Computed values

reaction N2H4* → 2 NH2* on Ir(211) precovered with 1.6 (MeCp) per nm², 1.82 nm² surface supercell | optB88-vdW//rev-vdW-DF2 (remark: the same calculation in rev-vdW-DF2 missed its lab check on clean surfaces' barriers; the clean surface's cell may differ in width) | coverage-induced shift of the transition-state energy from its clean-surface value, both relative to the gas phase: 0.42 eV